Calculated properties

Calculations on an In atom (bonded to 6 O; 2.85 Å from the defect) at an O vacancy holding two H (charge +2; as one H on metal and a hydroxyl; the missing O was bonded to 1 In and 2 Ga; nearest metals Ga at 1.9 Å, In at 2.1 Å, Ga at 2.5 Å, In at 3.1 Å and Ga at 3.5 Å) in amorphous In-Ga-Zn oxide (In:Ga:Zn = 2:3:1) with DFT (r2SCAN) (remark: not checked against measurements; a learned potential made the glass; without the cell's charged background, about 0.2 eV higher per unit of positive charge; with the core hole its sign may differ) yield an initial-state In 1s core-level shift (CLS) from the mean In binding energy in the defect-free film of 0.76 eV and an In 1s binding energy shift in the initial-state approximation, relative to the same atom without the defect of 0.52 eV.
With TASK, we obtain for near-interfacial Ag_i defect in an a-Al2O3/a-InGa3Zn2O8 stack (interface 2, 1.5 Å into a-InGa3Zn2O8, charge +3: bonded to 4 O, charge +1: bonded to 3 O + 1 Zn) (remark: one site in one model; the glass itself may hold the carrier; includes a wider rearrangement of the stack; the defect moves or rebonds away from this site; not converged with the cell's size) a (+3/+2) charge transition level above the VBM of amorphous InGa3Zn2O8 of 0.00 eV.
With DD-r2SCAN, we obtain for the W-Mg pair (W_In–Mg_In) in cubic In2O3 (lowest-energy configuration for each charge state) (remark: not checked against measurements) a relaxation volume at charge +2, Fermi level at the top of the valence band of -5.7 Å³, a relaxation volume for q = +2, EF at the CBM of 5.7 Å³, a (dE_f/dε_∥)_min over orientations, (001) biaxial strain, tension positive, q = +2, EF = E_VBM of 54 meV/%, a largest (most positive) strain derivative of the formation energy among defect orientations, (001) biaxial tension, charge state +2, Fermi level at the valence band maximum of 80 meV/%, a minimum ∂E_form/∂ε over orientations, uniaxial tension along [110] with lateral relaxation, charge state +2, Fermi level at Ev of 10 meV/% and a maximum strain derivative of the defect formation energy over orientations, uniaxial tension along [110], charge state +2, Fermi level at the VBM of 32 meV/%.
Calculations on the reaction cyclo[CH2CH2CHCHCH]* → CpH* + H* on Si-terminated ZrSi2(021) (axes c < a < b) with optB88-vdW//rev-vdW-DF2 (remark: the same calculation in rev-vdW-DF2 missed its lab check) yield a barrier height from the adsorbed reactant to the transition state of 1.17 eV.
Calculations on interstitial Os (Os_i) in TaN (space group P-6m2, No. 187) with DFT (r2SCAN) (remark: not checked against measurements) yield a solution energy of Os relative to bulk Os of 13.13 eV.
Calculations on the metathesis reaction IrH3F3 + SiH4 → IrH4F2 + SiH3F in the gas phase with r2SCAN-D4 on a saddle from the learned potential OrbMol-v2 (remark: not checked against measurements; DFT didn't confirm this saddle; a species has a lower, rearranged form; strong spin-orbit coupling is left out; a species is a high-lying quartet, not what would really form) yield a transition-state electronic energy relative to the separated reactants (quartet path, step 2 of 2) of -10.1 kJ/mol.
Calculations on gaseous Zr(MeCp)Me(OMe) (name: methoxo(methyl)(methylcyclopentadienyl)zirconium) with binary-encounter-Bethe (BEB) theory on G0W0 levels//ωB97X-D3(BJ) (remark: not checked against measurements) yield an electron-impact ionization rate constant (Maxwellian EEDF, Te = 2 eV) of 2.1e-15 m³/s, an electron-impact ionization rate constant (Maxwellian EEDF, Te = 3 eV) of 1.1e-14 m³/s, an electron-impact ionization rate constant (Maxwellian EEDF, Te = 5 eV) of 5.2e-14 m³/s and an electron-impact ionization rate constant (Maxwellian EEDF, Te = 10 eV) of 2.3e-13 m³/s.
Calculations on outdiffusion of atomic oxygen at the aluminum/iridium-terminated IrAl(110) surface (O coverage 5.9 atoms/nm² (3 per cell), most weakly bound atom moving from its most stable subsurface site (depth ≤ 2.15 Å) to its most stable surface site, the rest staying adsorbed) with RPBE + harmonic transition-state theory on rescaled rev-vdW-DF2 geometries and vibrations (remark: not checked against measurements; metastable, as a structure with another adatom moved lies lower; rough, as the saddle is mainly a motion of other atoms; the saddle leads to a state with another adatom moved) yield a base-10 logarithm of the rate constant in s⁻¹ at 200 °C of 12.4, a base-10 logarithm of the rate constant in s⁻¹ at 300 °C of 12.5 and a base-10 logarithm of the rate constant in s⁻¹ at 400 °C of 12.6.
Calculations on an extra Sn atom in amorphous Ta2O5 (charge +2, mean over cells) with DD-PBE0 on r2SCAN geometries (remark: not checked against measurements; a learned potential made the glass) yield an activation barrier for moving 10 Å from the ground-state site of 2.79 eV.
Calculations on the transition state in the aqueous oxidation of the Ge-Ge bond of GeH(GeH3)2-GeH3 (a cluster model of germanium) by ClO⁻ (3 further explicit waters, etchant at 1 mol/L, one-step oxidation; at this point: 2 Ge-O bonds form, Ge-Ge breaks and O-Cl breaks) with B3LYP-D4/C-PCM yield a Ge–Ge distance to the leaving group of 2.577 Å, an imaginary-mode frequency νi (magnitude) of 410 cm^-1, a d(Ge–O) of the forming bond of 2.467 Å and a bond angle between the attacking and departing groups of 49 °.
With r2SCAN on HSE06 geometries, we obtain for a Cd dopant on a Ga site (Cd_Ga) in wurtzite GaN (charge 0, spin 1/2, about Cs symmetry, nucleus: Ga with 4 N at 1.91 to 1.95 Å, 4.77 Å from the atom with the most spin, mean of 2 alike) (remark: the isotropic part lacks core polarization; in a test radical the isotropic part was over 25% off the all-electron value) a ⁶⁹Ga isotropic hyperfine coupling of -16.2 MHz and an axial hyperfine coupling constant b of ⁶⁹Ga (with A∥ = a + 2b) of 0.82 MHz.
With DFT (r2SCAN), we obtain for Ru diffusion along the Rh(111)/Ta-terminated WC-type TaN(0001) coincidence interface (16:13 surface unit cells, twist angle 13.9°, in-plane strain in TaN of 1.5% and 1.5%) (remark: this method missed its lab check; an idealized interface) an Ea along [-101], with any defect formation energy included of 2.98 eV and an Ea along [1-21], with any defect formation energy included of 2.98 eV.
With r2SCAN on HSE06 geometries, we obtain for the Ge-C pair (Ge_Zr–C_O) in m-ZrO2 (charge +1, spin 1/2, on the O site with 4 Zr at a mean 2.21 Å, about C1 symmetry, nucleus: O with 3 Zr at 2.01 to 2.16 Å, 3.11 Å from the atom with the most spin) (remark: this charge is never the stable one; the sign means little, as η is near 1) a nuclear quadrupole coupling constant of ¹⁷O of 0.30 MHz.
With rev-vdW-DF2, we obtain for the band of the bend of CH bonded to two C and Ir (mixed with the C-C stretch of CH bonded to two C and Ir; the 5th highest in wavenumber of 6 such; 4 modes per cell) at the reacting site after the step RuCp2 → Ru(C5H5)* + C5H5* on Ir(111) with a (2×2) O adlayer at quarter-monolayer coverage in fcc hollows (in-plane cell area of 1.0 nm²) (remark: such values missed their lab check in r2SCAN+rVV10; the product may have lower forms) a harmonic band position averaged over modes with intensities as weights of 928 cm^-1.
Calculations on one Ne atom in amorphous ZrSiO4 (at one cell's bottleneck, in a ring of 3 Zr, 2 Si and 5 O atoms, centred 1.99 Å from the nearest atom of the undisturbed glass, closest contact Ne to O 2.25 Å, at the transition state) with r2SCAN+rVV10 (remark: a learned potential made the glass) yield a q_Bader(Ne) of -0.05 e, a Δr_max of the host atoms of 0.48 Å and a strain energy E_strain of the host glass of 0.43 eV.
Calculations on W in place of one Si atom in the top plane of the Si/Ti-terminated TiSi(210) surface (axes b < c < a) with BEEF-vdW on rescaled rev-vdW-DF2 geometries (remark: the same calculation in rev-vdW-DF2 missed its lab check on pure metals) yield a W-for-Si substitution energy vs. solid tungsten and silicon of 3.41 eV and a ΔE_seg (this site minus the equivalent site at 5.0 Å depth) of 0.16 eV.
With DFT (PBEsol), we obtain for the band of the rock of CH3 bonded to Si (mixed with the antisymmetric Si-C stretch of CH3 bonded to Si; the 3rd highest in wavenumber of 3 such; 2 modes per cell) at the reacting site after the step SiMe3(NMe2) → SiMe3* + NMe2* on bare α-quartz SiO2(0001) surface, dangling bonds closed by siloxane bridges (in-plane cell area of 1.4 nm²) (remark: not checked against measurements; the product may have lower forms; rough, from few k-points) an infrared intensity per cell, sum of the two in-plane polarizations of 0.9 km/mol.
Calculations on Mo((CH3)3CN)2Cl2 adsorbed on Mo(110) precovered with 14.3 Al per nm² (in-plane cell area 1.75 nm²) with r2SCAN+rVV10//rev-vdW-DF2 (remark: the same calculation in rev-vdW-DF2 missed its lab check on clean surfaces; an adsorbed state may be short-lived; it may split as it lands; the clean surface was searched harder than the layer) yield a shift in adsorption energy vs. the clean surface (positive if weaker) of 3.15 eV.
With optB88-vdW//rev-vdW-DF2, we obtain for the reaction Rh(CH2CHCHCH2)(Cp)* → Rh(CH2CHCHCH)(Cp)* + H* on Rh(111) precovered with 5.7 NH per nm² (in-plane cell area 1.57 nm²) (remark: the same calculation in rev-vdW-DF2 missed its lab check on clean surfaces' barriers; it binds differently on the clean surface) a difference in gas-referenced transition-state energy between the covered and clean surfaces (covered − clean) of 1.95 eV.
With r2SCAN ΔSCF on r2SCAN+rVV10 geometries, we obtain for a C atom (in CH3Al; bonded to 3 H and Al) of the adsorbed product of the step AlMe2* → AlMe* + Me* (earlier: AlMe3 monomer dissociates at its bond to Me) on bare Ge(100), with buckled dimers (p(2×2)) (coverage 0.78 per nm²) (remark: its lab check passed, but had no case like this; the product may have lower forms) a C 1s BE (vs. E_vac of the adsorbate-free surface, one-point calibration to experiment) of 288.23 eV.
Calculations on Fe on Ga's site in zinc-blende GaAs (space group F-43m) (net spin 5 μB at charge 0 and 4 μB at charge -1) with hybrid DFT (HSE06) (remark: such barriers missed their lab check, and real ones can be far lower) yield a ΔEb for hole capture, q = -1 (classical, from potential energy curves along the configuration coordinate) of 0.21 eV and a Marcus hole-capture barrier, q = -1 of 0.20 eV.
Calculations on a Cl atom (bonded to Si; one of 3 alike) of intact adsorbed Si2Cl6 on bare monoclinic HfO2(-111) (coverage 0.76 per nm²) with HSE06 ΔSCF on r2SCAN+rVV10 geometries (remark: its lab check passed, but had no case like this; at best metastable, as a reacted form is lower) yield a Cl 2p3/2 BE (vs. E_vac of the adsorbate-free surface, one-point calibration to experiment) of 204.77 eV.
With HSE06+D3(BJ), we obtain for a missing W atom near the interface between an amorphous HfO2 overlayer and monolayer WSe2 (depth 3.2 Å in the WSe2 monolayer from interface 1, 6 Se neighbours) (remark: one site in one model; the carrier is trapped on other atoms nearby; not converged with the cell's size; this method missed its lab check) a U_eff (q = -2) of 0.36 eV.
With harmonic transition-state theory on RPBE//rev-vdW-DF2, we obtain for the elementary step Ni(CH2CHCH2)2* → Ni(CH2CHCH2)(CH2CHCH)* + H* on NiSi(111) (Ni/Si termination, N(CH3)2 precoverage 2.6 nm⁻²) (in-plane cell area 1.16 nm²) (remark: the layer rearranges into a higher form than its reference, and a lower one may exist; may be too fast, as any rise to the separated fragments isn't counted; the reactant is unbound in this method, so this means little) a log₁₀ of the forward rate constant kf (s⁻¹) at 200 °C of 4.4, a log₁₀ of the forward rate constant kf (s⁻¹) at 300 °C of 5.7 and a log₁₀ of the forward rate constant kf (s⁻¹) at 400 °C of 6.7.